Simulation summary

cubic boron monophosphide, -1.2% biaxial strain in the (110) plane by revPBE+D3(BJ) => theoretical electronic band gap 1.16 eV; vs experiment: unstrained BP (zinc blende, F-43m): band gap = 2.0 eV
Hg6SSe3Te2 [P3m1] by LDA => theoretical electronic band gap 0.00 eV